Calculated properties

Compound	Symmetry	Case	Theory	Remark	Result
gaseous RhI2	-	name: rhodium diiodide	r²SCAN-D4//ωB97X-D3(BJ)	not checked against measurements; probably a little low, as the bonds to iodine come out too short	anion vertical detachment energy 3.30 eV
gaseous C6H5Br	-	name: bromobenzene	CCSD(T)//ωB97X-D3(BJ)	-	vertical ionization energy 9.14 eV; adiabatic ionization energy 8.97 eV
a-InGaZnO4 cooled at a rate of 3 × 10¹² K/s	-	O atom (bonded to 2 In and 1 Zn; 2.70 Å from the defect) at an O vacancy holding one H (charge +1; as H on metal; the missing O was bonded to 1 In, 1 Ga and 2 Zn; nearest metals Zn at 1.8 Å, In at 2.2 Å, Zn at 2.3 Å, Zn at 3.0 Å and Ga at 3.1 Å)	DFT-r2SCAN	such values missed their lab check; a learned potential made the glass	quadrupole coupling C_Q of ¹⁷O 5.40 MHz; field-gradient asymmetry η 0.39
clean Si(001) 2×1	-	reaction C2H2(g) → C2H2* (addition to dangling bonds; one C atom bonds to each site) at neighbouring atoms of two dimers in one row (bare Si and bare Si), 2.36 nm² cell	r²SCAN+rVV10	-	zero-point correction to the adsorption energy before reaction 0.02 eV
RuAl (ruthenium aluminide)	No. 221	step running along the [1-10] direction on the (110) facet, unreconstructed, one layer high	r²SCAN+rVV10 on rescaled PBEsol geometries	not checked against measurements; not converged with the slab's thickness or the k-mesh; not resolved from the numerical error	step-step repulsion coefficient A (in an energy per length of A/w² for terraces of width w) 289 meV Å
single Mn atom on freestanding InSe monolayer with one Se vacancy in the top Se layer	-	-	r²SCAN+rVV10	not checked against measurements; leaving the opening costs more	barrier to pass through the sheet from its deepest site 1.64 eV
amorphous In-Ga-O with In:Ga = 1:1	-	In atom (bonded to 5 O at 2.05 to 2.19 Å) (the lower in coupling of 2 such), defect-free, quenched sample 3	LAK on r²SCAN geometries	such values missed their lab check, which had only other elements; a learned potential made the glass	quadrupole coupling C_Q of ¹¹⁵In -200 MHz
CH2N(ads) → CH2(ads) + N(ads) on NiSi(111) with mixed Ni/Si termination	-	-	optB88-vdW//rev-vdW-DF2	not checked against measurements	reaction energy (each species adsorbed separately) -0.13 eV